DFT results

Nb3Mo3CN5 (P3m1, no. 156)
functional: PBE
net spin moment: 0.0 μB per atom

In2AlN2Sb (P3m1, no. 156)
functional: PET-OMat-S (machine-learned potential)
lowest zone-center optical phonon frequency (negative if imaginary): 28.71 1/cm

RbSbF6 (R-3)
functional: PBE0@PBE
theoretical band-gap energy: 8.3 eV

SnPt3S2Se6, atomically thin sheet, uniaxial Δa/a0 = -1.6%, with a the shortest lattice vector
functional: PBE
unit cell dimension a: 3.668 angstrom
cell parameter along the b axis: 12.93 angstrom
mean nearest-neighbour distance: 2.488 angstrom
thickness between the outermost atoms: 3.119 angstrom
shortest Se–neighbor distance in the first coordination shell: 2.521 angstrom
d_max from Se to its first coordination shell: 2.729 angstrom

SrHgPBr (Pmm2, no. 25), ε_[001] = +1%, uniaxial
functional: PBE
cell volume per atom: 32 Å^3/atom

Ni8SiGe3 (P-6m2, no. 187), at 8 GPa
functional: PBE
cell volume per atom: 11 Å^3/atom

ScInN2 (C2/m), -2% biaxial strain in the (001) plane
functional: PBEsol
d_max from In to its first coordination shell: 2.324 angstrom
strain perpendicular to the (001) plane: 1.353 %

VTaC2 (vanadium tantalum carbide) (P-6, no. 174)
functional: r2SCAN
remark: doubtful: the average over energy may be far from the value at the Fermi level itself, and can even change the other way
density of states within about 0.4 eV of the Fermi energy: 0.408 states/eV per atom

TlGaSSe, atomically thin sheet
functional: MS2
remark: doubtful
ionisation energy: 5.5 eV

intermetallic CoCu (P-6m2, no. 187), (10-10) biaxial strain, ε = +2.25%
functional: LDA
cell volume per atom: 11 Å^3/atom

CsFeMo2O8 (cesium iron molybdenum oxide) (P-3m1, no. 164)
functional: PBEsol
E_f: -1.9 eV/atom

CrMnB8 (chromium manganese boride) (C2/m, no. 12)
functional: PBE
unit cell dimension a: 7.177 angstrom
cell parameter along the b axis: 2.899 angstrom
cell parameter along the c axis: 7.171 angstrom
density ρ: 4.352 g/cm³
mean nearest-neighbour distance: 1.792 angstrom
angle β between the conventional lattice vectors a and c: 98.31 deg

Ca3GeSe4 (Pmmm, no. 47)
functional: PBEsol
remark: without LO-TO splitting
highest phonon wavenumber at q = 0 (without LO–TO splitting): 230 1/cm

Cs2KInI6 (Fm-3m)
functional: LDA
theoretical band-gap energy: 1.1 eV

KMgYN2 (P-4m2), at 2 GPa
functional: PBEsol
remark: without LO-TO splitting
highest phonon wavenumber at q = 0 (without LO–TO splitting): 527 1/cm

Sc3InAlN5 (scandium indium aluminum nitride) (I4mm, no. 107), (110) biaxial strain, ε = +1%
functional: PBEsol
cell volume per atom: 11 Å^3/atom